* Ga2Sb2S3Te3 (space group #8): PET-OMat-S+D3(BJ) (machine-learned potential) modulus of rigidity (Hill average) 12.97 GPa, E_Hill 33.21 GPa
* PtCoNiSi6 (space group #107): MACE-MPA-0 (machine-learned potential) heat of formation -0.42 eV/atom
* BaCaHf2O6 (space group P4/mmm), at 6 GPa: PBEsol atomic volume 13.5 Å³ per atom
* ZnAl2O4 (space group Pnma): MACE-MPA-0 (machine-learned potential) heat of formation -2.63 eV/atom [experimental value: ZnAl2O4 (gahnite, Fd-3m): formation enthalpy = -493.6 kcal/mol (298 K)]
* Hf2Ti2CN3 (space group #160): LDA electronic DOS in a window of about ±0.2 eV centered on the Fermi energy 0.332 states/eV per atom
* In4Ga2P3Sb3 (space group #156): PET-OMAD-S (machine-learned potential) elastic tensor component C44 21.82 GPa, VRH Poisson's ratio 0.296, empirically estimated Vickers hardness 3.767 GPa, longitudinal acoustic velocity (polycrystalline average) 4.044 km s⁻¹, isotropic aggregate V_S 2.178 km s⁻¹, θ_D from the mean sound velocity 238.9 K
* Ga2PAs (space group Pmn21), +2% biaxial strain in the (001) plane: GFN1-xTB (tight binding) elastic strain energy 4.947 meV per atom, direction-averaged in-plane stress σ_ip (positive for tension) 1.700 GPa
* BaCaTi2O6 (space group #225), +0.75% biaxial strain in the (111) plane: r2SCAN elastic strain energy 1.648 meV per atom, direction-averaged in-plane stress σ_ip (positive for tension) 2.869 GPa